First-principles data

compound  symmetry  case  method  remark  ²⁹Si principal hyperfine coupling constant (smallest in magnitude) [MHz]  middle principal silicon-29 HFC value by magnitude [MHz]  largest-magnitude principal value of the ²⁹Si hyperfine tensor [MHz]
4H-silicon carbide  P63mc, hexagonal  gallium substitutional on silicon next to a titanium substitutional on silicon (GaSi–TiSi), 4H polytype, charge 0, spin 1/2, on the hexagonal site of Si and the quasi-cubic site of Si, about Cs symmetry, nucleus: Si with 4 C at 1.86 to 1.89 Å, 1.86 Å from the atom with the most spin, mean of 2 alike  HSE06  probably depends on the cell's size; the isotropic part lacks core polarization  11.3  11.6  12.0